gaseous ZnClBr (name: bromochlorozinc) was studied in binary-encounter-Bethe (BEB) theory on G0W0 levels//ωB97X-D3(BJ) (remark: not checked against measurements), where its electron energy at the ionization cross section maximum equals 71 eV.
Within binary-encounter-Bethe (BEB) theory on G0W0 levels//ωB97X-D3(BJ), gaseous Si(OMe) (name: methoxosilicon) (remark: not checked against measurements) is found to have an electron energy at the ionization cross section maximum of 68 eV.
gaseous InBr2I (name: dibromoiodoindium) was studied in binary-encounter-Bethe (BEB) theory on G0W0 levels//ωB97X-D3(BJ) (remark: not checked against measurements), where its electron energy at the ionization cross section maximum equals 61 eV.
gaseous ZnH(OSiMe3) (name: hydrido(trimethylsiloxo)zinc) was studied in binary-encounter-Bethe (BEB) theory on G0W0 levels//ωB97X-D3(BJ) (remark: not checked against measurements), where its electron energy at the ionization cross section maximum equals 77 eV.
Within binary-encounter-Bethe (BEB) theory on G0W0 levels//ωB97X-D3(BJ), gaseous Si(NsBu2) (name: (di-sec-butylamido)silicon) (remark: not checked against measurements) is found to have an electron energy at the ionization cross section maximum of 69 eV.
Within binary-encounter-Bethe (BEB) theory on G0W0 levels//ωB97X-D3(BJ), gaseous C6H5Cl (name: chlorobenzene) (remark: not checked against measurements) is found to have an electron energy at the ionization cross section maximum of 72 eV.
Within binary-encounter-Bethe (BEB) theory on G0W0 levels//ωB97X-D3(BJ), gaseous InCl(NH2)2 (name: diamidochloroindium) (remark: not checked against measurements) is found to have an electron energy at the ionization cross section maximum of 76 eV.
Within binary-encounter-Bethe (BEB) theory on G0W0 levels//ωB97X-D3(BJ), gaseous Si2H6 (name: disilane) (remark: not checked against measurements) is found to have an electron energy at the ionization cross section maximum of 58 eV.
Within binary-encounter-Bethe (BEB) theory on G0W0 levels//ωB97X-D3(BJ), gaseous SeH(SiH3) (name: hydrido(silyl)selenium) (remark: not checked against measurements) is found to have an electron energy at the ionization cross section maximum of 58 eV.
gaseous GeMe4 (name: tetramethylgermane) was studied in binary-encounter-Bethe (BEB) theory on G0W0 levels//ωB97X-D3(BJ) (remark: not checked against measurements), where its electron energy at the ionization cross section maximum equals 68 eV.
gaseous AlMe2(SH) (name: dimethyl(sulfanyl)aluminium) was studied in binary-encounter-Bethe (BEB) theory on G0W0 levels//ωB97X-D3(BJ) (remark: not checked against measurements), where its electron energy at the ionization cross section maximum equals 64 eV.
gaseous CF3CH2OH (name: 2,2,2-trifluoroethanol) was studied in binary-encounter-Bethe (BEB) theory on G0W0 levels//ωB97X-D3(BJ) (remark: not checked against measurements), where its electron energy at the ionization cross section maximum equals 106 eV.
Within binary-encounter-Bethe (BEB) theory on Hartree-Fock orbitals with an ωB97M-V threshold, gaseous Si(OMe)3(Me-amd) (name: (N,N'-dimethylacetamidinato)trimethoxysilane) (remark: not checked against measurements) is found to have an electron energy at the ionization cross section maximum of 82 eV.
Within binary-encounter-Bethe (BEB) theory on G0W0 levels//ωB97X-D3(BJ), gaseous GaHBr (name: bromohydridogallium) (remark: not checked against measurements) is found to have an electron energy at the ionization cross section maximum of 61 eV.
Within binary-encounter-Bethe (BEB) theory on G0W0 levels//ωB97X-D3(BJ), gaseous BMe2(NC4H8) (name: dimethyl(pyrrolidino)borane) (remark: not checked against measurements) is found to have an electron energy at the ionization cross section maximum of 72 eV.
Within binary-encounter-Bethe (BEB) theory on G0W0 levels//ωB97X-D3(BJ), gaseous Ge(vinyl)4 (name: tetravinylgermane) (remark: not checked against measurements) is found to have an electron energy at the ionization cross section maximum of 68 eV.
Within binary-encounter-Bethe (BEB) theory on G0W0 levels//ωB97X-D3(BJ), gaseous ZnMe(SiH3) (name: methyl(silyl)zinc) (remark: not checked against measurements) is found to have an electron energy at the ionization cross section maximum of 68 eV.
Within binary-encounter-Bethe (BEB) theory on G0W0 levels//ωB97X-D3(BJ), gaseous As(SH)3 (name: tris(sulfanyl)arsine) (remark: not checked against measurements) is found to have an electron energy at the ionization cross section maximum of 58 eV.
gaseous TeMe(OtBu) (name: (tert-butoxo)(methyl)tellurium) was studied in binary-encounter-Bethe (BEB) theory on Hartree-Fock orbitals with an ωB97M-V threshold (remark: not checked against measurements), where its electron energy at the ionization cross section maximum equals 72 eV.
gaseous Ge(dmamp) (name: (1-dimethylamino-2-methyl-2-propoxo)germanium) was studied in binary-encounter-Bethe (BEB) theory on G0W0 levels//ωB97X-D3(BJ) (remark: not checked against measurements), where its electron energy at the ionization cross section maximum equals 70 eV.
Within binary-encounter-Bethe (BEB) theory on Hartree-Fock orbitals with an ωB97M-V threshold, gaseous S(NMe2)2 (name: bis(dimethylamido)sulfur) (remark: not checked against measurements) is found to have an electron energy at the ionization cross section maximum of 74 eV.
Within binary-encounter-Bethe (BEB) theory on G0W0 levels//ωB97X-D3(BJ), gaseous SrCp2 (name: bis(cyclopentadienyl)strontium) (remark: not checked against measurements) is found to have an electron energy at the ionization cross section maximum of 66 eV.
Within binary-encounter-Bethe (BEB) theory on G0W0 levels//ωB97X-D3(BJ), gaseous AlH2(OH2) (name: aquadihydridoaluminium) (remark: not checked against measurements) is found to have an electron energy at the ionization cross section maximum of 57 eV.
Within binary-encounter-Bethe (BEB) theory on G0W0 levels//ωB97X-D3(BJ), gaseous BaF2 (name: barium difluoride) (remark: not checked against measurements; too low, as an outer core shell is left out) is found to have an electron energy at the ionization cross section maximum of 88 eV.